Calculated properties

Crystal & Symmetry & System & Theory & Remark & Result \\
\hline
Ca-Pt compound Ca$_{3}$Pt & Cmcm & - & r²SCAN+rVV10 & - & layer spacing in the crystal 6.35 Å; shortest contact between layers 3.96 Å \\
indium sulfide InS & R3m & Vac$_\text{S}$ defect, 3a (0, 0, 0.5) & r²SCAN+rVV10 with HSE06 band edges & - & emission width at 300 K (hole capture at charge -1) 0.30 eV \\
iron oxide Fe$_{4}$O$_{5}$ & Cmcm & (001) face, Fe-terminated, with O and FeO beneath, from the bulk band edges & r²SCAN+U & - & ionization energy 5.6 eV \\
sodium copper fluoride NaCuF$_{3}$ & P2$_{1}$/c & (010) face, F-terminated, with F and Na beneath, from the bulk band edges & DFT-r2SCAN & - & ionization energy 6.2 eV \\
lanthanum ruthenium arsenide LaRu$_{2}$As$_{2}$ & I4/mmm & dilute limit of Si doping & DFT-r2SCAN & it replaces As; with a chemical potential of -0.68 eV for the replaced atom & heat of solution from its element -1.09 eV \\
CuBiOSe & P4/nmm & Pb$_\text{Bi}$ defect & DFT-HSE06 & - & transition level above valence band (0/-1) 0.00 eV; transition level below conduction band (0/-1) 1.13 eV \\
Y$_{6}$W$_{0.5}$Te$_{0.5}$O$_{12}$ & R$\bar{3}$ & substitutionally disordered alloy & DFT-HSE06 & - & calculated band gap 4.6 eV \\
Sc$_{0.75}$Y$_{0.25}$B$_{2}$ & P6/mmm & substitutionally disordered alloy & DFT-r2SCAN & - & energy of formation -0.8 eV/atom \\
(001)-oriented Bi$_{2}$Ge$_{2}$O$_{7}$ surface & C2/m & terminated by half a plane of Bi, with 3 O beneath, from the bulk band edges & DFT-HSE06 & - & ionization energy 4.5 eV \\
beta-V$_{2}$Zn$_{2}$O$_{7}$ & - & Va$_\text{O}$ defect, Wyckoff site 2c, atomic coordinates 0, 0, 0.5 & r²SCAN with HSE06 band edges & further charges may be stable; The perfect crystal gains by a distortion that a defect or a carrier set off in another calculation, so it is probably unstable at 0 K, and these numbers are for the undistorted form & unpaired electrons (charge +2) 0.00; unpaired electrons (charge +1) 1 \\
olivine-type Mg$_{2}$GeS$_{4}$ & - & Ge$_\text{Mg}$ defect, 4a (0, 0, 0) & r²SCAN with HSE06 band edges & further charges may be stable & emission width at 300 K (electron capture at charge +1) 0.41 eV \\
RbGaCr2O8 & C2/m & (11-2) surface, ending in O over O and 2 O, from the bulk band edges & DFT-HSE06 & - & ionization energy 8.8 eV \\
LaSeF & P6$_{3}$/mmc & F$_\text{Se}$ defect & DFT-HSE06 & - & transition level above valence band (+1/0) 2.61 eV; transition level below conduction band (+1/0) 0.02 eV \\
gadolinium nickel antimonide GdNiSb$_{2}$ & P4/nmm & (001) face, terminated by half a plane of Sb, with Gd beneath & DFT-r2SCAN & - & moment within spheres of topmost atoms (Gd) 7.08 μB \\
ordered Mg$_{0.2}$Cd$_{0.8}$S & R3m & H$_\text{i}$ defect & r²SCAN+rVV10 with HSE06 band edges & - & transition level above valence band (+1/-1) 1.82 eV; transition level below conduction band (+1/-1) 0.56 eV \\
baddeleyite (ZrO$_{2}$) & - & nearest-neighbor Vac$_\text{O}$–Sc$_\text{Zr}$ pair & PBE0 & at or just beyond a band edge in HSE06 & transition level above valence band (-1/-2) 5.61 eV; transition level below conduction band (-1/-2) 0.36 eV \\